Simulation summary

## AuCuSn2 [P3m1], In substituting for Sn (site 1 of 6), 5.56% In
DFT (PBE) results
density of states N(E) averaged over approximately E_F ± 0.4 eV: 0.336 states/eV per atom

## YInV2O8 [I-4]
PBE+U results
CBM effective mass: 1.74 m₀